Calculated properties

| Crystal | Symmetry | Functional | Remark | Magnetic moment [μB per atom] |
|---|---|---|---|---|
| Li6Mg3Si2 | Pmm2 | HSE06 | - | 0.00 |
| tetragonal NiKGe | No. 129 | r2SCAN+rVV10 | the magnetic order is undecided | 0.05 |
| TiFe6Ga6 | Immm | r²SCAN | - | 1.06 |
| tetragonal Al5Rb2Fr2F19 | No. 99 | r²SCAN | - | 0.00 |